crystal & system & method & remark & polarization P from ionic displacements and formal charges [μC/cm2] \\
\hline
BaTiO₃ perovskite, 2 K_Ba + 1 V_O per 8 f.u. & stress-free monoclinic Cm phase, most stable ordering found, pseudocubic frame with a ≤ b ≤ c & LDA & not checked against measurements; the cell is polar, so this may be a frozen ferroelectric's response; includes local shifts around the defects & 17.6 \\